Computed values

1. Co (Fm-3m), indium impurity atom on the (111) facet, In adsorbed at a threefold hcp site on the terrace, one every 7.3 Å along the step direction, unreconstructed (332) vicinal with 11.3 Å wide terraces and close-packed type-B steps (triangular microfacets): DFT (PBEsol) local magnetic moment on In 0.1 Bohr magnetons
2. Ti2AlN (P63/mmc), vacancy-assisted indium migration, occupying the Al lattice site, associated with a missing Al atom: r2SCAN meta-GGA local magnetic moment on In in the transition state 0 Bohr magnetons, defect relaxation volume in the saddle-point configuration 7.1 Å3, shortest In-Ti interatomic distance at the saddle point 2.83 Å, shortest In-Al interatomic distance at the saddle point 2.99 Å